First-principles data

amorphous 56.5BaO·30.5HfO$_{2}$·13Ta$_{2}$O$_{5}$ | r²SCAN+rVV10 (remark: a learned potential made the glass) | mass density 6.788 g/cm³ | elastic modulus (E) 60.9 GPa | average cation coordination 6.31 | bond length averaged over all bonds 2.431 Å | energy of formation -3.37 eV atom⁻¹
amorphous Hf73Sc18Si9 oxide | r²SCAN+rVV10 (remark: a learned potential made the glass) | mass density 8.002 g/cm³ | elastic modulus (E) 135 GPa | average cation coordination 6.09 | bond length averaged over all bonds 2.079 Å | energy of formation -3.67 eV atom⁻¹